compound, symmetry, theory, result, experiment
Ga12 Pt1 Zn6, "R-3, rhombohedral", DFT-r2SCAN, optical reflectivity R at 450 nm 77 %; optical reflectivity R at 550 nm 77 %; optical reflectivity R at 633 nm 77 %; optical reflectivity R at 650 nm 77 %, -
C11H12Au2Cl8N2, "Ima2, orthorhombic", r2SCAN+rVV10, average partial charge on nitrogen by Bader partitioning -1.34 e; average partial charge on hydrogen by Bader partitioning 0.14 e; average partial charge on gold by Bader partitioning 0.84 e; average partial charge on carbon by Bader partitioning 0.24 e; average partial charge on chlorine by Bader partitioning -0.42 e, -
Cs3 In3 O16 P4, "C2/c, monoclinic", DFT-r2SCAN, ratio of bulk modulus to shear modulus 2.07; longitudinal sound velocity 4.64 km s⁻¹; S-wave velocity V_S 2.52 km s⁻¹; Debye-averaged speed of sound 2.81 km s⁻¹; Debye temperature (Θ_D) 332 K; theoretical minimum κ_L 0.85 W/(m·K), -
Ba2 F10 Fe3, "P2_1/c, monoclinic", r2SCAN+U, modulus of rigidity 23.5 GPa; modulus of elasticity 63.2 GPa; Poisson ratio 0.34; ρ 4.92 g/cc; inverse volume compressibility 65.4 GPa; universal anisotropy factor A_U 0.44, -
Rh9 Ti1 W2, "P4/mmm, tetragonal", DFT-r2SCAN, shortest W–Rh bond length 2.65 Å; closest Rh–Rh contact distance 2.69 Å; shortest Ti–Rh bond length 2.71 Å, -
Eu5Rh2, C2/c, DFT-r2SCAN, n(Eu 5d) per atom summed over filled states 1.5; Eu 5d-band center vs. E_F (occupied states) -1.60 eV; n(Eu 4f) per atom summed over filled states 6.8; Eu 4f-band center vs. E_F (occupied states) -0.38 eV; n(Rh 4d) per atom summed over filled states 8.4; Rh 4d-band center vs. E_F (occupied states) -2.08 eV, -
Br8 V3, "R-3m, rhombohedral", DFT-r2SCAN, average vanadium spin moment with its induced spin polarisation included 2.33 Bohr magnetons, -
Br8 H2 K1 Os1, "P-1, triclinic", r2SCAN+rVV10, shortest H–Br bond length 1.46 Å; shortest Os–Br bond length 2.46 Å; shortest K–Br bond length 3.24 Å, -
Ag1 Fe1 Pt4, "P4/mmm, tetragonal", DFT-r2SCAN, Fe local moment 3.36 Bohr magnetons, -
InTe-I, -, HSE06+SOC, conduction-band effective mass along the lightest axis 0.19 m₀; m_e* (heaviest direction) 0.23 m₀; electron density-of-states effective mass 0.59 m₀; effective conduction band density of states (300 K) 1.1e+19 per cm³; effective hole mass 0.28 m₀; minimum hole effective mass over all directions 0.20 m₀, "electron mass 0.09 m_e (tetragonal), hole mass 0.26 m_e (tetragonal)"
La5 Sc1 Se6, "C2/m, monoclinic", r2SCAN+rVV10, principal component of the electric field gradient at the scandium site 0.57 ×10²¹ V/m²; asymmetry parameter η of the Sc EFG tensor 0.11; Sc quadrupolar coupling magnitude 3.03 MHz; highest ν_NQR(Sc) 0.648 MHz, -
Cu1 Mg1 Pd1 Zr1, "F-43m, cubic", DFT-r2SCAN, elastic constant C11 159 GPa; elastic constant C12 100 GPa; elastic constant C44 46.2 GPa, -
As3 Pt1 Te4 Y8, "R-3m, rhombohedral", r2SCAN+rVV10, N(E_F) with SOC 0.46 per eV per atom, -
Cs4Ag6S5, P31m, r2SCAN+rVV10, V/N 32.4 Å3/atom, -
Ga1 Mo1 Ti1, "I4/mmm, tetragonal", DFT-r2SCAN, wavelength of the reflectance dip 400 nm; reflectance at the dip minimum 51 %, -
Ca4 Cl8 Hg1, "C2/m, monoclinic", r2SCAN+SOC, spin splitting of the valence band 0.00 meV; linear-in-k valence-band spin-splitting parameter 0.00 eV Å; spin splitting of the conduction band 0.00 meV; spin-splitting coefficient α_CB 0.00 eV Å, -